Computed values

Task: estimate the PBE0-D3(BJ)//ωB97X-D3(BJ) result for the gas-phase ion-pair formation e⁻ + Fe(C4H6)(CO) → Fe(CO)⁻ + 1,3-C4H6⁺ + e⁻ (ligand: butadiene) (remark: not checked against measurements).
Answer: thermochemical reaction threshold ΔE(0 K) 10.11 eV

Q: What does ωB97M-V//ωB97X-D3(BJ) give for the gas-phase dissociative electron attachment e⁻ + Ge(iPr)Cl3 → Ge(iPr)Cl2⁻ + Cl (remark: not checked against measurements)?
A: The thermochemical reaction threshold ΔE(0 K) is 1.12 eV.